Calculated properties

r2SCAN+rVV10 gives an M-phase (P21/c) HfO<sub>2</sub> (001) film with 4 layers of metal ions and vacuum on both sides (with 2 H2O taken up on each face per 26 Å² cell) (remark: not checked against measurements; sensitive to the arrangement of H; the k-mesh can miss a band edge) an ionisation energy (mean of both faces) of 6.41 eV, a χ (mean of both faces) of 1.67 eV and a theoretical VBM–CBM gap (counting any surface states) of 4.74 eV.
HSE06 on r2SCAN+rVV10 geometries gives a vacuum-separated ZrO<sub>2</sub> (112) slab containing 8 cation planes and constructed from the tetragonal structure (space group P42/nmc) (indexed on a 3.6 × 3.6 × 5.2 Å cell, with 1 × (O replaced by 2 F) on each face per 37 Å² cell) (remark: this method missed its lab check; it may have no barrier to the lower form; only metastable; the k-mesh can miss a band edge) an ionisation potential from the bulk valence band maximum averaged over the two faces of 9.59 eV.
one-shot HSE06 on r2SCAN+rVV10 orbitals and geometries gives free-standing TiO<sub>2</sub> in the rutile structure (P42/mnm, (101) slab, thickness = 7 cation layers) (bare) (remark: this method missed its lab check; the k-mesh can miss a band edge) an ionisation potential from the bulk valence band maximum averaged over the two faces of 7.58 eV.
r2SCAN+rVV10 gives an M-phase (P21/c) Hf<sub>0.5</sub>Zr<sub>0.5</sub>O<sub>2</sub> (001) film with 6 layers of metal ions and vacuum on both sides (Hf and Zr in alternate planes, 1×2 cell, bare) (remark: not checked against measurements; the k-mesh can miss a band edge) an ionisation energy (mean of both faces) of 7.92 eV, a χ (mean of both faces) of 3.51 eV and a theoretical VBM–CBM gap (counting any surface states) of 4.41 eV.
r2SCAN+rVV10 gives an unsupported (01-12) slab of corundum-type α-Ga<sub>2</sub>O<sub>3</sub> (space group R-3c) containing 8 cation layers (indexed on a 5.0 × 5.0 × 13.4 Å cell, bare) (remark: not checked against measurements; the k-mesh can miss a band edge) an ionisation energy (mean of both faces) of 6.97 eV, a χ (mean of both faces) of 4.03 eV and a theoretical VBM–CBM gap (counting any surface states) of 2.94 eV.
one-shot HSE06 on r2SCAN+rVV10 orbitals and geometries predicts that an M-phase (P21/c) HfO<sub>2</sub> (001) film with 6 layers of metal ions and vacuum on both sides (2×1 cell, bare, doped with 1 La for Hf and 1 interstitial H per 53 Å² cell, dopants in the middle layers) (remark: not checked against measurements; the k-mesh can miss a band edge) has a surface ionization potential on the side where the vacuum level lies higher of 8.19 eV, a surface ionization potential on the side where the vacuum level lies lower of 7.97 eV, a higher-vacuum-level-side electron affinity of 2.91 eV, a depth of the conduction band minimum below the lower of the two surface vacuum levels of 2.68 eV and a theoretical VBM–CBM gap (counting any surface states) of 5.28 eV.
one-shot HSE06 on r2SCAN+rVV10 orbitals and geometries predicts that a vacuum-separated ZrO<sub>2</sub> (101) slab containing 6 cation planes and constructed from the tetragonal structure (space group P42/nmc) (indexed on a 3.6 × 3.6 × 5.2 Å cell, bare, doped with 1 La for Zr and 1 interstitial H per 45 Å² cell, dopants in the outermost cation layer) (remark: not checked against measurements; the k-mesh can miss a band edge) has an E<sub>vac</sub> − E<sub>VBM</sub> at the surface closest to the dopants of 6.72 eV, an E<sub>vac</sub> − E<sub>VBM</sub> at the far surface of 7.89 eV, an electron affinity (E<sub>vac</sub> − E<sub>C</sub>), near-dopant face of 1.25 eV, a χ (surface far from the dopants) of 2.42 eV and a theoretical VBM–CBM gap (counting any surface states) of 5.47 eV.
HSE06 on r2SCAN+rVV10 geometries gives a free-standing (0001) film of 9 cation layers cut from layered hexagonal (P63/mmc) AlN (indexed on a 3.3 × 3.3 × 4.1 Å cell, bare) (remark: this method missed its lab check; the k-mesh can miss a band edge) an ionisation potential from the bulk valence band maximum averaged over the two faces of 5.48 eV.
r2SCAN+rVV10 gives a vacuum-separated HfO<sub>2</sub> (101) slab containing 6 cation planes and constructed from the tetragonal structure (space group P42/nmc) (indexed on a 3.6 × 3.6 × 5.2 Å cell, bare, doped with 1 Ba for Hf and 1 O vacancy per 45 Å² cell, dopants in the second cation layer) (remark: not checked against measurements; the doped film is only metastable; the k-mesh can miss a band edge) an E<sub>vac</sub> − E<sub>VBM</sub> at the surface closest to the dopants of 6.57 eV, an E<sub>vac</sub> − E<sub>VBM</sub> at the far surface of 7.16 eV, an electron affinity (E<sub>vac</sub> − E<sub>C</sub>), near-dopant face of 2.24 eV, a χ (surface far from the dopants) of 2.83 eV and a theoretical VBM–CBM gap (counting any surface states) of 4.33 eV.
one-shot HSE06 on r2SCAN+rVV10 orbitals and geometries predicts that a freestanding (10-10)-oriented film of wurtzite GaN (P63mc, 8 cation layers thick) (bare) (remark: this method missed its lab check; the k-mesh can miss a band edge) has an ionisation potential from the bulk valence band maximum averaged over the two faces of 6.60 eV.
r2SCAN+rVV10 predicts that free-standing GeO<sub>2</sub> in the rutile structure (P42/mnm, (110) slab, thickness = 4 cation layers) (2×1 cell, with 4 H2O taken up on each face per 36 Å² cell) (remark: the same calculation in HSE06 missed its lab check; some molecules are loosely bound and turn easily; sensitive to the arrangement of H; the k-mesh can miss a band edge) has an ionisation potential from the bulk valence band maximum averaged over the two faces of 6.33 eV.
r2SCAN+rVV10 predicts that a free-standing (0001) film of 2 cation layers cut from wurtzite (P63mc) ZnO (2×2 cell, with 1 × (O²⁻ added on the positive face and O²⁻ taken off on the negative face) per 36 Å² cell, faces named by its polarization as cut) (remark: not checked against measurements; the film left that phase as it relaxed, and what it became depends on the search; the phase may yet survive in DFT; the k-mesh can miss a band edge) has an ionization energy at the positive polar face of 5.46 eV, an ionization energy (IE) at the face with negative polarization charge of 5.46 eV, an electron affinity (EA) on the face with positive polarisation charge of 3.64 eV, an electron affinity of the negative polar surface of 3.65 eV and a theoretical VBM–CBM gap (counting any surface states) of 1.82 eV.